{"formula": "the Si adatom on Si-terminated C49 ZrSi2(021)", "case": "ideal cut", "xc": "RPBE", "remark": "the same calculation in r2SCAN missed its lab check on pure metals' adatoms; another, rearranged cut of this plane is lower; this ideal face wouldn't be stable in equilibrium", "activation energy for migration along [100] [eV]": 0.21, "Em along [100] (from the lowest metastable state on the path) [eV]": 0.11}
{"formula": "Si₀.₅Ge₀.₅(100)-(2×1) with one Cl per dimer atom", "case": "etch step (*Si)SiCl3 + *Ge-Cl → *Si-*Ge + SiCl4(g), where the two that stay were already bonded before the step (SiCl4 leaving, with a neighbour's Cl; once the site has reacted with 2 HCl), 1.22 nm^2 surface supercell", "xc": "rev-vdW-DF2//r²SCAN+rVV10", "remark": "r2SCAN+rVV10 missed its lab check on barriers; includes the strain of a crowded layer; one random arrangement of the alloy", "ΔE‡ [eV]": 1.06, "activation energy of the reverse reaction, measured from the adsorbed products [eV]": 0.91}
{"formula": "an isolated pair of neutral Li and Zn atoms", "case": "lowest electronic state found, relative to the separate atoms", "xc": "scalar-relativistic ωB97M-V", "remark": "not checked against measurements", "V(r = 1.3 Å) [eV]": 7.086, "V(r = 1.4 Å) [eV]": 5.233, "V(r = 1.5 Å) [eV]": 3.876, "V(r = 1.6 Å) [eV]": 2.876, "V(r = 1.8 Å) [eV]": 1.611, "V(r = 2 Å) [eV]": 0.782}
{"formula": "amorphous In-Ga-Zn oxide (In:Ga:Zn = 1:1:2)", "case": "O atom (bonded to 2 In and 2 Zn; 3.01 Å from the defect) at an O vacancy (charge +2; the missing O was bonded to 2 In and 2 Zn; nearest metals Zn at 1.7 Å, In at 2.6 Å, Ga at 3.0 Å, Zn at 3.1 Å and Zn at 3.2 Å)", "xc": "r2SCAN", "remark": "not checked against measurements; a learned potential made the glass; includes a lasting rearrangement of the glass; without the cell's charged background, about 0.2 eV higher per unit of positive charge; with the core hole its sign may differ", "initial-state O 1s binding energy relative to the average for oxygen in the defect-free film [eV]": 0.49, "initial-state oxygen 1s core-electron binding energy minus that of the same atom without the defect [eV]": 0.24}
{"formula": "an isolated pair of neutral Li and Br atoms", "case": "lowest electronic state found, relative to the separate atoms", "xc": "scalar-relativistic MP2", "remark": "not checked against measurements", "V(r = 1 Å) [eV]": 26.91, "V(r = 1.1 Å) [eV]": 17.83, "V(r = 1.2 Å) [eV]": 11.05, "V(r = 1.3 Å) [eV]": 6.084, "V(r = 1.4 Å) [eV]": 2.532, "V(r = 1.5 Å) [eV]": 0.042}
{"formula": "a-GaZnO (Ga:Zn = 1:2)", "case": "Zn atom (neighbours O at 1.96, 1.97, 1.98 and 1.99 Å; nearest metal Ga at 3.14 Å; 5.21 Å from the defect) at interstitial H (charge 0; as a hydroxyl; nearest metals Ga at 2.4 Å, Zn at 2.5 Å, Ga at 2.6 Å, Zn at 2.7 Å and Zn at 2.8 Å)", "xc": "r2SCAN", "remark": "a learned potential made the glass; this form is never the stable one in HSE06", "s-channel spin population in the atom's projector augmented-wave sphere [electrons]": 0.004, "on-site p spin magnetisation within the PAW radius [electrons]": 0.003, "nd↑ − nd↓ in the atom's PAW sphere [electrons]": 0.003}
{"formula": "α-titanium", "case": "vacancy–Mo complex (V_Ti–Mo_Ti), minimum-energy geometry along the jump path", "xc": "r2SCAN", "remark": "a rival form or path lies close; the same calculation in PBEsol missed its lab check", "lowest principal elastic dipole moment (positive sign: defect expands the lattice) [eV]": -11.3, "intermediate principal elastic dipole component (sign convention: positive = expansive) [eV]": -9.2, "highest principal component of the elastic dipole tensor, P_max (positive for expansion of the host) [eV]": 0.6}
{"formula": "amorphous In-Ga-Zn oxide (In:Ga:Zn = 3:1:1)", "case": "O atom (bonded to 4 In; 2.72 Å from the defect) at an O vacancy holding one H (charge +1; as H on metal; the missing O was bonded to 2 In, 1 Ga and 1 Zn; nearest metals Ga at 1.9 Å, In at 2.4 Å, In at 2.5 Å, Zn at 2.6 Å and In at 3.4 Å)", "xc": "HSE06 on r²SCAN geometries", "remark": "such values missed their lab check; a learned potential made the glass", "¹⁷O C_Q [MHz]": 6.14}
{"formula": "amorphous In-Zn oxide (In:Zn = 5:1)", "case": "In atom (bonded to 5 O; 3.08 Å from the defect) at interstitial H (charge -1; as H on metal; nearest metals In at 1.9 Å, In at 1.9 Å, Zn at 2.8 Å, Zn at 2.9 Å and In at 3.1 Å)", "xc": "LAK on r²SCAN geometries", "remark": "such values missed their lab check, which had only other elements; a learned potential made the glass; usually not the lowest form at this charge; includes a lasting rearrangement of the glass", "quadrupole coupling constant C_Q of ¹¹⁵In [MHz]": 192}
{"formula": "reaction Ru(Me-amd)2(CO)2* + O* → Ru(Me-amd)2(CO)* + CO2* on Ru(10-15)", "case": "Me-amd: N,N'-dimethylacetamidinate", "xc": "r²SCAN+rVV10//rev-vdW-DF2", "remark": "this method puts whole depositions too far uphill", "reaction energy with each species adsorbed separately [eV]": -0.11}
{"formula": "asymmetric (3 1 -7)/(-1 -5 7) grain boundary of C54 TiSi₂ with 107° misorientation", "case": "axes labelled so that a < b < c", "xc": "r2SCAN", "remark": "not checked against measurements", "interfacial energy of the grain boundary [J/m²]": 1.34}
{"formula": "α-alumina", "case": "As substitutional on O, charge 0, spin 1/2, about C2 symmetry, nucleus: O with 4 Al at 1.80 to 2.17 Å, 2.82 Å from the atom with the most spin, mean of 2 alike", "xc": "HSE06", "spin-up minus spin-down p occupation in the atom's PAW sphere [electrons]": 0.008}
{"formula": "clean W(110) single-crystal surface", "case": "ordered monolayer of the carboxylic acid C12H24O3 (R-COOH → RCOO* + ½ H2, R = 11-hydroxyundecyl), 2-molecule cell, 4.04 molecules/nm²", "xc": "rev-vdW-DF2", "remark": "this kind of calculation missed its lab check; such tilts were far too large", "average cant angle of the tails, measured from the surface normal [deg]": 47.5}
{"formula": "molybdenum phosphide (MoP)", "sg": "P-6m2", "case": "Ru in solid solution, Δμi ≤ 0 and vacancy E_f ≥ 0 as the only bounds on the rich limits, no limits from other compounds", "xc": "optB86b-vdW on r²SCAN geometries", "remark": "the same calculation in r2SCAN missed its lab check; this route is in doubt", "equilibrium Ea for Mo-vacancy-assisted diffusion from the ground-state site, Mo-rich [eV]": 5.97, "activation energy for P-vacancy-mediated diffusion at equilibrium under Mo-rich conditions, referenced to the most stable site [eV]": 5.03, "activation energy for Mo-vacancy-mediated diffusion at equilibrium under P-rich conditions, referenced to the most stable site [eV]": 4.60, "equilibrium Ea for P-vacancy-assisted diffusion from the ground-state site, P-rich [eV]": 9.14}
{"formula": "low-density amorphous InGaZnO₄ (5.24 g/cm³)", "case": "O atom (bonded to 1 Ga and 2 Zn; 2.49 Å from the defect) at an O vacancy (charge 0; the missing O was bonded to 2 Ga and 1 Zn; nearest metals Ga at 1.7 Å, Ga at 1.8 Å, Zn at 1.9 Å, Zn at 2.9 Å and Zn at 3.6 Å)", "xc": "LAK on r²SCAN geometries", "remark": "such values missed their lab check; a learned potential made the glass; the sign means little, as η is near 1", "¹⁷O C_Q [MHz]": -5.15}
{"formula": "the aqueous cleavage of the Sn-O bond of Sn(OH)3-OSn(OH)3 (a cluster model of SnO2) by OH⁻", "case": "4 further explicit waters, etchant at 1 mol/L, hydrolysis", "xc": "ωB97M-V/SMD//B3LYP-D4", "remark": "this method missed its lab check; includes the metal's uptake of water; the metal may hold too few waters; forms with a further bridge, which can be much lower, were left out", "complexation free energy at 25 °C (reactant complex minus separated reactants) [kJ/mol]": -135.5, "transition-state Gibbs energy with respect to the separated reactants (Sn–O scission, 25 °C) [kJ/mol]": -91.5, "ΔG of the product complex vs. separated reactants (25 °C) [kJ/mol]": -101.9}
{"formula": "gaseous Zr(NHMe)(OMe)3⁻", "case": "doublet, anion of: trimethoxo(methylamido)zirconium", "xc": "ωB97X-D3(BJ)", "remark": "the ion is at best metastable", "Hirshfeld atomic charge of Zr [e]": 0.45, "Hirshfeld charge on the methylamido ligand [e]": -0.33, "min. Hirshfeld charge, single OCH3 ligand [e]": -0.38, "most positive Hirshfeld fragment charge of a methoxo (OCH₃) ligand [e]": -0.37, "Hirshfeld atomic spin population of zirconium": 0.81, "Hirshfeld spin population on the methylamido ligand": 0.03}
{"formula": "β-Si₃N₄(0001) surface with 6.0 NH₂ and 6.0 NH groups per nm²", "case": "etch step (*N)2(*NH)Si(NH2) + HF(g) → (*N)(*NH)SiF(NH2) + *NH (HF breaking the Si-N back bond (to *N)), 1.50 nm^2 surface supercell", "xc": "ωB97M-V//r²SCAN+rVV10 with a CCSD(T) cluster correction", "remark": "r2SCAN+rVV10 missed its lab check on barriers; a higher saddle may lie on the way", "intrinsic barrier from the adsorbed state [eV]": 1.93, "energy of the transition state relative to the isolated reactants [eV]": 1.30}
{"formula": "a-SiO₂ slab with 4.1 surface OH per nm²", "case": "reaction O-H* + Mo(C6H6)2 → O-Mo(C6H6)(C6H6·H)*, 10 Pa gas pressure, 1.45 nm² cell", "xc": "transition-state theory on optB88-vdW//r²SCAN+rVV10", "remark": "r2SCAN+rVV10 missed its lab check on sticking probabilities; a lower path may exist; one patch of a glass that a learned potential made; the slab has a lower form", "Arrhenius activation energy for reaction from the adsorbed state (250 °C) [eV]": 0.64, "log10 of the rate constant from the adsorbed state in s⁻¹ at 250 °C": 6.2, "log10 of the back-reaction rate constant in s⁻¹ at 250 °C": 5.9}
{"formula": "the gas-phase reaction Al(MeCp)Cl2 → Al(MeCp)Cl + Cl", "xc": "a collision-limit estimate on ωB97M-V//PBE0-D3(BJ) with Lindemann falloff", "remark": "not checked against measurements", "log10 of the upper-bound rate coefficient in s⁻¹ (300 °C, 100 Pa N₂ buffer gas)": -26.9}
{"formula": "gaseous Si(OH)(OtBu)3", "case": "name: tris(tert-butoxy)(hydroxy)silane", "xc": "ωB97X-D3(BJ)", "Hirshfeld atomic charge of Si [e]": 0.54, "OH group charge (Hirshfeld) [e]": -0.14, "Hirshfeld charge on each tert-butoxo ligand [e]": -0.13}
{"formula": "fully strained (unrelaxed in-plane) epitaxial Fe layer on Au(110)", "xc": "r²SCAN+rVV10", "remark": "this method missed its lab check on wetting; two layers have merged into one denser, buckled layer; includes a change of the substrate itself; a form with a torn or sheared substrate is lower", "formation energy per atom of monolayer 2 relative to the unstrained bulk metal [eV]": 0.79}
{"formula": "gaseous WHF3⁻", "case": "doublet, anion of: trifluorohydridotungsten", "xc": "ωB97X-D3(BJ)", "remark": "a ground state's spin is unsure", "minimum Hirshfeld spin population on any F atom": 0.00, "most positive spin population of an individual fluorine atom from Hirshfeld analysis": 0.06}
{"formula": "gallium nitride (GaN)", "case": "vacancy–O complex (V_N–O_N), charge 0, atom: O with 4 Ga at 1.93 to 2.20 Å, part of the defect", "xc": "r²SCAN ΔSCF", "remark": "such values missed their lab check", "O 1s BE shift referenced to the oxygen-on-nitrogen defect with charge +1 [eV]": -1.08, "initial-state O 1s binding-energy shift with respect to the O_N defect with charge +1 [eV]": -0.99, "O 1s XPS shift due to final-state effects (referenced to oxygen substituting for nitrogen in the +1 charge state) [eV]": -0.09}